First-principles data

A (10-11) slab of GaSiO3 (space group P-31m, No. 162) was studied in r²SCAN (remark: with the H2O split), where its ΔE_ads(H2O) at a metal/metalloid cation site equals -1.36 eV and its adsorption energy difference (H2O minus NH3) at a metal or metalloid cation site equals 0.24 eV.

The (010) surface of Sc2Ge2O7 (space group P-1) (on: cation) was studied in r²SCAN, where its ΔE_ads(H2O) at a metal/metalloid cation site equals -1.11 eV, its ΔE_ads(NH3) at a metal/metalloid cation site equals -1.18 eV and its adsorption energy difference (H2O minus NH3) at a metal or metalloid cation site equals 0.07 eV.

Within r²SCAN, the (010) surface of SrCoGe2O6 (space group C2/c) is found to have a ΔE_ads(H2O) at a metal/metalloid cation site of -1.08 eV, a ΔE_ads(CO) at a metal/metalloid cation site of -0.57 eV and an adsorption energy difference (CO minus H2O) at a metal or metalloid cation site of 0.52 eV.

A (111) slab of Ca2HfO4 (space group Pbam, No. 55) was studied in r²SCAN (remark: with the H2O split), where its ΔE_ads(H2O) at a metal/metalloid cation site equals -2.05 eV and its adsorption energy difference (H2O minus NH3) at a metal or metalloid cation site equals -1.03 eV.

Within r²SCAN+U, the (0001) surface of ilmenite-type ZnTiO3 (space group R-3) is found to have a ΔE_ads(H2O) at a metal/metalloid cation site of -0.82 eV, a ΔE_ads(NH3) at a metal/metalloid cation site of -1.10 eV and an adsorption energy difference (H2O minus NH3) at a metal or metalloid cation site of 0.27 eV.

Within r²SCAN, a (1-11) slab of Na4WO5 (space group P-1, No. 2) is found to have a ΔE_ads(H2O) at a metal/metalloid cation site of -0.88 eV, a ΔE_ads(NH3) at a metal/metalloid cation site of -0.66 eV and an adsorption energy difference (H2O minus NH3) at a metal or metalloid cation site of -0.22 eV.

The (010) surface of YMnW2O8 (space group P-1) was studied in r²SCAN+U, where its ΔE_ads(H2O) at a metal/metalloid cation site equals -0.97 eV, its ΔE_ads(CO) at a metal/metalloid cation site equals -0.37 eV and its adsorption energy difference (CO minus H2O) at a metal or metalloid cation site equals 0.60 eV.

Within r²SCAN, a (111) slab of Ba2InOsO6 (space group Fm-3m, No. 225) is found to have a ΔE_ads(H2O) at a metal/metalloid cation site of -0.69 eV, a ΔE_ads(CO) at a metal/metalloid cation site of -0.23 eV and an adsorption energy difference (CO minus H2O) at a metal or metalloid cation site of 0.46 eV.

Within r²SCAN, the (010) surface of CdZn2O3 (space group Cmc21) (on: cation) (remark: with the H2O split) is found to have a ΔE_ads(H2O) at a metal/metalloid cation site of -1.36 eV and an adsorption energy difference (H2O minus NH3) at a metal or metalloid cation site of -0.08 eV.

Within r²SCAN+U, the (0001) surface of CaMnTeO6 (space group P312) is found to have a ΔE_ads(H2O) at a metal/metalloid cation site of -1.22 eV, a ΔE_ads(NH3) at a metal/metalloid cation site of -1.11 eV and an adsorption energy difference (H2O minus NH3) at a metal or metalloid cation site of -0.11 eV.

Within r²SCAN+U, a (111) slab of Ni2Te3O8 (space group C2/c, No. 15) is found to have a ΔE_ads(H2O) at a metal/metalloid cation site of -0.93 eV, a ΔE_ads(NH3) at a metal/metalloid cation site of -1.05 eV and an adsorption energy difference (H2O minus NH3) at a metal or metalloid cation site of 0.12 eV.

Within r²SCAN+U with 3 eV on V, a (112) slab of Mg8V5O16 (space group P1, No. 1) (on: cation, u: V 3) (remark: with the H2O split) is found to have a ΔE_ads(H2O) at a metal/metalloid cation site of -1.07 eV and an adsorption energy difference (CO minus H2O) at a metal or metalloid cation site of 0.52 eV.